Calculations on Cd5Se3Te2 (space group R3m) (+1.5% uniaxial strain along [0001]) with DFT-PBEsol yield a lowest zone-center optical phonon frequency (negative if imaginary) of 21.19 1/cm. Calculations on intermetallic TaIrCu (space group Cmcm) with HSEsol+SOC yield an electronic density of states near the Fermi level (within about 0.2 eV) of 0.277 states/eV per atom. Calculations on YNb2Al4 (space group I4/mmm) with PBEsol+DMFT yield a calculated band gap of 0.00 eV. With SevenNet-0 (machine-learned potential), we obtain for Hf2TiSi6 (hafnium titanium silicide) (space group C222) (remark: without LO-TO splitting) a top zone-centre optical mode of 347 1/cm. Calculations on Cd2Fe3Si (cadmium iron silicide) (space group R-3m) with DFT-r2SCAN yield a lattice parameter a of 5.181 Å, a unit-cell parameter c of 11.39 Å, a mass density of 7.908 g/cm3, an avg. NN distance r_NN of 2.549 Å, a minimum first-shell distance around Fe of 2.417 Å and a distance from Fe to its farthest first-shell neighbor of 2.948 Å. Calculations on NbTi2RuN4 (niobium titanium ruthenium nitride) (space group P3m1) with PET-MAD-S 1.6 (machine-learned potential) yield a lowest zone-center optical phonon frequency (negative if imaginary) of 130.6 1/cm. With DFT-r2SCAN, we obtain for Al2In2PAs3 (space group C2/m) a mean nearest-neighbour (NN) distance of indium for a coordination number of 6 of 2.789 Å and a mean nearest-neighbour (NN) distance of aluminum for a coordination number of 6 of 2.655 Å. Calculations on intermetallic Pt3In (space group I4/mmm) with MACE-MPA-0 (machine-learned potential) yield a lowest zone-center optical phonon frequency (negative if imaginary) of 60.53 1/cm. With r2SCAN+rVV10, we obtain for RuPdO4 (ruthenium palladium oxide) (space group Cmmm) an electronic density of states near the Fermi level (within about 0.4 eV) of 0.568 states/eV per atom. Calculations on intermetallic LiCu3 (space group Pm-3m) (strained +3.6% in shear between [110] and [001]) with vdW-DF2 (remark: without LO-TO splitting) yield a top zone-centre optical mode of 361 1/cm. With DFT-r2SCAN, we obtain for Na2CuNbS4 (sodium copper niobium sulfide) (space group I-42m) (remark: without LO-TO splitting) a top zone-centre optical mode of 412 1/cm. Calculations on BeZnGe2As4 (space group I-4) (-1% uniaxial strain along [110]) with DFT-PBEsol yield a mean atomic volume of 20.8 Å³ per atom. Calculations on In2Ga2STe3 (space group P3m1) (+1.5% biaxial strain in the (0001) plane) with DFT (LDA) yield a mean atomic volume of 29.9 Å³ per atom. Calculations on ordered Ba0.75Sr0.25ZnO2 (space group Pm) with DFT-r2SCAN yield an E_f of -2.26 eV/atom. With SOGGA, we obtain for CsCl-type AuMg ((001) in-plane biaxial strain of +1.5%) an electronic density of states near the Fermi level (within about 0.2 eV) of 0.280 states/eV per atom, a mean Fermi velocity ⟨v_F⟩ of 13.40 10⁵ m/s, an E(ε) − E(0) of 0.886 meV atom⁻¹ and an avg. in-plane stress (+ = tension) of 0.868 GPa. With HISS+SOC, we obtain for Ga3AlP3N (space group R3m) a calculated E_g^dir of 1.304 eV and a harmonic average of the effective mass of holes over crystal directions of 0.297 m0. With DFT-r2SCAN, we obtain for MgCdZnO3 (magnesium cadmium zinc oxide) (space group P63mc) a conduction-band effective mass of 0.22 m0. With DFT-HSE06, we obtain for Cs2Bi2O5 (space group P1) a calculated band gap of 2.63 eV. Calculations on Na2MgCl4 (sodium magnesium chloride) (space group Cmmm) with DFT-PBEsol yield a mean atomic volume of 24.1 Å³ per atom. Calculations on AuNCO (space group Cmcm) with DFT-r2SCAN yield a calculated band gap of 1.47 eV. Calculations on Y2IrCuC (space group P4/mmm) with DFT-r2SCAN yield an E_f of -0.57 eV/atom. With HSE06+D3(BJ), we obtain for α-Bi2SeO5 (space group Aem2) ((100) in-plane biaxial strain of -1.6%) a calculated band gap of 4.08 eV. Calculations on Ga2SeS (space group R3m) (-0.5% uniaxial strain along [1-100]) with DFT (LDA) yield a mean atomic volume of 22.1 Å³ per atom. Calculations on ordered Cd0.6Hg0.4S0.8Te0.2 (space group Imm2) (4 GPa) with N12 yield a lowest zone-center optical phonon frequency (negative if imaginary) of 17.34 1/cm. Calculations on Sn3As4 (space group P-43m) with TPSS yield a mean atomic volume of 28.2 Å³ per atom. Calculations on PNO2F6 (space group C2/m) (1 GPa) with HSE06+D3 yield a calculated band gap of 5.84 eV. With DFT-r2SCAN, we obtain for Ba2WO5 (barium tungsten oxide) (space group C2/c) a Θ_D (elastic) of 317.7 K. With DFT-PBEsol, we obtain for Rb2NaHgF6 (rubidium sodium mercury fluoride) (space group Fm-3m) (fixed Rb2NaZnF6 cell) (remark: without LO-TO splitting) a top zone-centre optical mode of 528 1/cm. With DFT-r2SCAN, we obtain for intermetallic MgPtPdSn (space group F-43m) an electron-phonon resistivity at 300 K of 16.0 uOhm cm. With DFT-r2SCAN, we obtain for ordered CaMg2Te2.5S0.5 (space group C2/m) an E_f of -1.34 eV/atom. Calculations on intermetallic SrAg2Sn3 (space group P6/mmm) with DFT-r2SCAN yield a bulk modulus B of 54 GPa. With DFT-r2SCAN, we obtain for ordered Mg0.2Zn0.8Se0.6Te0.4 (space group R3m) a lowest zone-center optical phonon frequency (negative if imaginary) of 29.43 1/cm, an isotropic average of the lattice thermal conductivity tensor at room temperature of 9.472 W m⁻¹ K⁻¹, a κ_L (⊥ c, 300 K) of 10.86 W m⁻¹ K⁻¹ and an average lattice thermal conductivity of the isotopically pure crystal at room temperature of 9.877 W m⁻¹ K⁻¹.